Computed values

G0W0 with spin-orbit coupling run on rhombohedral Al₂WN₄ (R-3) finished: computed Eg = 4.31 eV